Simulation summary

PBEsol on HSE06 geometries predicts that the germanium–titanium complex (Ge_Al–Ti_Al) in w-aluminum nitride (charge -1, spin 1/2, about Cs symmetry, nucleus: Al with 4 N at 1.88 to 1.90 Å, 3.05 Å from the atom with the most spin, mean of 2 alike) has a quadrupole coupling eQVzz/h of ²⁷Al of 2.26 MHz and a net spin on the atom (in its Voronoi cell) of 0.012 electrons.
DD-PBE0 on HSE06 geometries predicts that the carbon–germanium complex (C_Al–Ge_Al) in corundum (alumina) (charge -1, spin 1/2, about C3 symmetry, nucleus: Al with 6 O at 1.84 to 2.00 Å, 4.4 Å from the atom with the most spin, mean of 3 alike) (remark: this charge is never the stable one) has a quadrupole coupling eQVzz/h of ²⁷Al of 3.28 MHz and a net spin on the atom (in its Voronoi cell) of 0.002 electrons.